With vdW-DF2, we obtain for the (100) surface plane of orthorhombic cobalt monophosphide (7.5 Å film) a WF of 5.07 eV.
With PBE, we obtain for the (010) surface plane of ordered NiSi₀.₅Ge₀.₅ (No. 26) (5.7 Å film) a WF of 4.38 eV.
Calculations on the (001) surface plane of Mg₂Zn (No. 12) (21.3 Å film) with LDA yield a WF of 3.01 eV.
With PBEsol, we obtain for the (100) surface plane of BaPb (No. 63) (10.6 Å film) a WF of 2.80 eV.
Calculations on a sheet of 3R-NbS2 (R3m) (2 layers) with r2SCAN (remark: doubtful: the result may have an error that comes from the set-up or the analysis) yield a WF of 6.23 eV.
Experimentally, ZrN (Fm-3m) has a work function of 3.9 eV. Calculations on the (001) surface plane of B1 zirconium nitride (9.1 Å film) with PBEsol yield a WF of 2.17 eV.
Calculations on the (10-10) surface of MoNbAs2 (P-3m1) (14.4 Å film) with PBEsol yield a WF of 4.63 eV.
With LDA, we obtain for the (100) surface of MnGaSn (P4/nmm) (4.0 Å film) a WF of 4.55 eV.
With PBEsol, we obtain for the (010) surface plane of ordered Zr₀.₅Ti₀.₅Si₂ (No. 38) (7.2 Å film) a WF of 4.40 eV.
Calculations on the (010) surface plane of NbW₂Mo (No. 44) (6.8 Å film) with PBEsol yield a WF of 4.81 eV.
With PBEsol, we obtain for the (100) surface of TiTaGeSi3 (C2) (8.4 Å film) a WF of 4.40 eV.
Calculations on the (100) surface plane of CoCuO₄ (No. 65) (6.0 Å film) with PBEsol yield a WF of 7.58 eV.
Calculations on the (010) surface plane of PtNiGe₂ (No. 26) (18.2 Å film) with r2SCAN+rVV10 yield a WF of 4.83 eV.
With revPBE, we obtain for the (110) surface plane of TiCo₂Al₂ (No. 107) (7.9 Å film) a WF of 4.15 eV.
Calculations on a slab cut parallel to the (11-20) plane of tantalum nitride (about 7 Å thick, with W for the outermost Ta) with PBE yield a WF of 4.41 eV.
With PBEsol, we obtain for the (110) surface plane of Fe₂PtPd (No. 47) (4.3 Å film) a WF of 4.99 eV.